First-principles data

PET-OMat-S (machine-learned potential) predicts that manganese diphosphide (MnP2) in P6/mmm (remark: not the ground state) has a heat of formation of 0.32 eV per atom.
SCAN predicts that CdPt4Zn3 in I4/mmm (remark: doubtful: it includes the strain energy of another functional's geometry) has a heat of formation of -0.53 eV per atom.
r²SCAN+D3(BJ) predicts that ordered Hf0.5Ti0.5MoO5 in P-1 has a heat of formation of -2.64 eV per atom.
MACE-MPA-0 (machine-learned potential) predicts that Mo4NiTi5 in P4/mmm has a heat of formation of -0.13 eV per atom.
MS-PBEl gives PbHg4S3Te2 in I4/mmm (remark: doubtful: it includes the strain energy of another functional's geometry) a heat of formation of -0.04 eV per atom.
SOGGA gives gallium vanadate (GaVO4) in P1 (remark: doubtful: it includes the strain energy of another functional's geometry) a heat of formation of -2.10 eV per atom.
r2SCAN meta-GGA predicts that ordered MgGeSb0.5P0.5As in P1 has a heat of formation of -0.29 eV per atom.
rMS-RPBEl predicts that Mg3Sn3Se4Te2 in C2/m (remark: doubtful: it includes the strain energy of another functional's geometry) has a heat of formation of -0.62 eV per atom.